Calculated properties

| Formula | Space group | System | Theory | Result |
|---|---|---|---|---|
| triclinic ordered Fe₃Al₁.₅In₀.₅Si₃ | P1, no. 1 | - | hybrid DFT (HSE06) | formation enthalpy 0.03 eV atom⁻¹ |
| Ge6Si5C | Pm | P substituting for Ge (site 2 of 6), 1 in 12 | r²SCAN+SOC | electronic DOS in a window of about ±0.4 eV centered on the Fermi energy 0.128 states/eV per atom |